Computed values

When the Hg4Ag5P8Cl5 (001) surface [C2/m, #12] (atoms: as cut) is calculated with r2SCAN+rVV10, the semilocal ionisation energy is 4.91 eV and the semilocal electron affinity is 3.54 eV.
When the (10-14) surface plane of thallium bismuth telluride (TlBiTe2) [R-3m, #166] is calculated with r2SCAN+rVV10, the semilocal ionisation energy is 4.43 eV and the semilocal electron affinity is 4.00 eV.
When the zinc silicate-II (110) surface (atoms: as cut) is calculated with r2SCAN meta-GGA, the semilocal ionisation energy is 8.51 eV and the semilocal electron affinity is 5.11 eV.
We ran r2SCAN+rVV10 on the double perovskite Ca2NaIO6 (111) surface and found that its semilocal ionisation energy is 7.49 eV and its semilocal electron affinity is 3.64 eV.
We ran r2SCAN+rVV10 on the (210) surface of Hg4BeSe5 [I-4] (against: water) and found that its semilocal ionisation energy is 5.62 eV and its semilocal electron affinity is 5.49 eV.
When the ZnC4N2H14Cl4 (001) surface [P21/c, #14] is calculated with r2SCAN+rVV10 (remark: the crystal distorts in a learned potential), the semilocal ionisation energy is 7.31 eV and the semilocal electron affinity is 2.82 eV.
We ran r2SCAN+rVV10 on the (100) surface of Hg3ZnTe4 [P-43m] and found that its semilocal ionisation energy is 4.91 eV and its semilocal electron affinity is 4.75 eV.
We ran r2SCAN+rVV10 on the CdAg2SiTe4 (102) surface [I-42m, #121] and found that its semilocal ionisation energy is 5.22 eV and its semilocal electron affinity is 4.56 eV.